Calculated properties

At the DFT (PBE) level, TiTaO₄ (space group Pmn2₁, no. 31) ((100) in-plane biaxial strain of -1%) shows a longest O bond length in the first coordination shell of 2.090 Å and a strain perpendicular to the (100) plane of 0.888 %.
At the DFT (PBEsol) level, Ta₃SbO₁₀ (space group Pmm2, no. 25) ([001] axis strained uniaxially by +2.4%) shows a longest O bond length in the first coordination shell of 2.273 Å and an average lateral strain of -0.661 %.
At the DFT-LDA level, BaPbZr2O6 (space group Pmm2) (-3% biaxial strain in the (001) plane) shows a longest O bond length in the first coordination shell of 2.328 Å and a strain perpendicular to the (001) plane of 3.381 %.
At the DFT (PBEsol) level, PbHfO₂S (space group Pmm2, no. 25) (external pressure of 16 GPa) shows a longest O bond length in the first coordination shell of 2.006 Å and a dilatation ΔV/V of -9.801 %.
According to DFT (PBEsol), NaLi7O4 (space group Cm) (-0.5% biaxial strain in the (010) plane) has a longest O bond length in the first coordination shell of 2.241 Å and a strain perpendicular to the (010) plane of 0.287 %.
At the r2SCAN meta-GGA level, lithium ditungstate (space group P1̄, no. 2) ((001) in-plane biaxial strain of +1%) shows a longest O bond length in the first coordination shell of 2.167 Å and a strain perpendicular to the (001) plane of -0.785 %.
At the DFT (PBEsol) level, scrutinyite-type tin(IV) oxide shows a longest O bond length in the first coordination shell of 2.115 Å.
According to DFT (PBE), SnWO₅ (space group Pm, no. 6) (external pressure of 8 GPa) has a longest O bond length in the first coordination shell of 2.174 Å and a dilatation ΔV/V of -7.730 %.
At the DFT (PBE) level, Li2SrNb2O7 (space group Cmcm) (-0.75% biaxial strain in the (001) plane) shows a longest O bond length in the first coordination shell of 2.177 Å and a strain perpendicular to the (001) plane of 0.498 %.
At the r2SCAN meta-GGA level, MgZnCd₂O₄ (space group Cmc2₁, no. 36) ((010) in-plane biaxial strain of -2.4%) shows a longest O bond length in the first coordination shell of 2.237 Å and a strain perpendicular to the (010) plane of 2.935 %.
According to DFT (PBE), ordered W₀.₅Mo₀.₅O₃ (space group Amm2, no. 38) (external pressure of 3 GPa) has a longest O bond length in the first coordination shell of 1.900 Å and a dilatation ΔV/V of -2.418 %.
At the r2SCAN meta-GGA level, Ba₃ZrTi₂O₉ (space group Pmm2, no. 25) ([001] axis strained uniaxially by -2%) shows a longest O bond length in the first coordination shell of 2.150 Å and an average lateral strain of 0.437 %.
At the DFT (PBE) level, hafnium(IV) oxide (space group Pca2₁, no. 29) ((001) in-plane biaxial strain of -1.5%) shows a longest O bond length in the first coordination shell of 2.222 Å and a strain perpendicular to the (001) plane of 0.913 %.
According to DFT (PBE), IrMoO4 (space group Cmmm) (at 10 GPa) (remark: not the ground state) has a longest O bond length in the first coordination shell of 2.009 Å and a dilatation ΔV/V of -3.623 %.
According to DFT (PBEsol), silicon(IV) oxide (space group Ima2, no. 46) has a longest O bond length in the first coordination shell of 1.623 Å.
At the DFT (PBEsol) level, In₈GeSiO₁₆ (space group P1̄, no. 2) (external pressure of 2 GPa) shows a longest O bond length in the first coordination shell of 2.296 Å and a dilatation ΔV/V of -2.738 %.